DFT results

We ran r²SCAN+U on Ag₂Co₃F₈ (space group #12) and found that its mean Bader basin volume (Ag) is 19.9 Å³, its mean Bader basin volume (Co) is 9.2 Å³ and its mean Bader basin volume (F) is 14.0 Å³.
When P₂Te (space group #12) is calculated with r²SCAN+rVV10, the mean Bader basin volume (P) is 19.8 Å³ and the mean Bader basin volume (Te) is 32.0 Å³.
We ran r²SCAN on Mg₆ZnIn (space group #123) and found that its mean Bader basin volume (Mg) is 11.8 Å³, its mean Bader basin volume (Zn) is 44.1 Å³ and its mean Bader basin volume (In) is 52.9 Å³.
We ran r²SCAN+rVV10 on LiSbBr6 (space group C2/m) and found that its mean Bader basin volume (Li) is 3.9 Å³, its mean Bader basin volume (Sb) is 15.0 Å³ and its mean Bader basin volume (Br) is 38.7 Å³.